Compound & Case & Functional & Remark & Result \\
\hline
tetragonal (P42/nmc) HfO2 with Si on 6.25% of the cation sites and Ce on 6.25% of the cation sites & stress-free, one quasi-random Hf28Si2Ce2O64 cell & LDA & not checked against measurements; the tetragonal cell is distorted, and is tetragonal only on average; the cell is held, and may deform if free & mean optical permittivity 5.23 \\
F⁻ formation from gaseous CHF$_{2}$CF$_{2}$CHF$_{2}$ by electron-induced ion-pair dissociation, leaving CHF$_{2}$CF$_{2}$CHF⁺ & parent molecule: 1,1,2,2,3,3-hexafluoropropane & ωB97M-V//ωB97X-D3(BJ) & not checked against measurements & thermochemical threshold energy at 0 K 10.77 eV \\